Simulation summary

Task: estimate the DFT (LDA) result for a neutral vacant nitrogen site (VN) in hafnium(IV) nitride (Hf₃N₄) in I4̄3d (supercell of 28 atoms) (remark: doubtful).
Answer: net spin magnetic moment per cell 0.076 Bohr magnetons and maximum local spin moment 0.013 Bohr magnetons

Task: estimate the DFT (PBE) result for the (101̄0) surface of 3R-InCuO₂ (4.8 Å thick film).
Answer: γ_surf 1.30 J m⁻²